ZB GaAs, V_As, charge 0, spin 1/2, about Cs symmetry, nucleus: As with 4 Ga at 2.45 to 2.46 Å, 6.28 Å from the atom with the most spin, mean of 2 alike | r²SCAN on HSE06 geometries (remark: this charge is never the stable one; the isotropic part lacks core polarization; in a test radical the isotropic part was over 25% off the all-electron value) | isotropic ⁷⁵As hyperfine coupling a: 60.0 MHz | axial ⁷⁵As hyperfine coupling b (A∥ = a + 2b): 5.38 MHz